TiNiAl4 in Amm2 by DFT-PBEsol => intrinsic resistivity at 300 K 25 uOhm cm
tantalum disilicide in P4/nmm by DFT-PBEsol => intrinsic resistivity at 300 K 21 uOhm cm; vs experimental value: TaSi2 (P6222): resistivity = 46 μΩ cm (silicide on bulk Si)
La2ScSi2 in Immm by DFT (r2SCAN) => intrinsic resistivity at 300 K 64 uOhm cm
BaPd in R-3m by DFT (r2SCAN) (remark: doubtful) => intrinsic resistivity at 300 K 23 uOhm cm
BaMg2CdGa in I4mm by DFT (r2SCAN) => intrinsic resistivity at 300 K 28 uOhm cm
CoNi2RhAl4 in Pmmm by DFT-PBEsol => intrinsic resistivity at 300 K 11 uOhm cm
Sc2HfSe4 in Cmmm by DFT-PBEsol => intrinsic resistivity at 300 K 48 uOhm cm
TiNiSi4 in P4/mmm, +1.6% biaxial strain in the (100) plane, other dimensions held by DFT (r2SCAN) => intrinsic resistivity at 300 K 17 uOhm cm
Ti4WRu3 in P4/mmm by DFT-PBEsol => intrinsic resistivity at 300 K 11 uOhm cm
Sc3AlO in Pm-3m by DFT-PBEsol => intrinsic resistivity at 300 K 27 uOhm cm
CaIrAl3 in I4mm by DFT-PBEsol => intrinsic resistivity at 300 K 23 uOhm cm
rock-salt tantalum monocarbide, +3% uniaxial strain along [110] by DFT (r2SCAN) (remark: doubtful) => intrinsic resistivity at 300 K 23 uOhm cm; vs experimental value: unstrained TaC (fcc, Fm-3m): resistivity = 30 μΩ cm (pyrolytic deposit)
MoW2 in Cmme, on the lattice of TaW2 by DFT (r2SCAN) => intrinsic resistivity at 300 K 7 uOhm cm
Zr4V2C3 in P31m, on the lattice of Nb4V2C3 by DFT (r2SCAN) => intrinsic resistivity at 300 K 78 uOhm cm
LaRu2Al2B in P4/mmm by DFT (r2SCAN) => intrinsic resistivity at 300 K 28 uOhm cm
Nb4ZnGaC2 in P-6m2 by DFT (r2SCAN) => intrinsic resistivity at 300 K 42 uOhm cm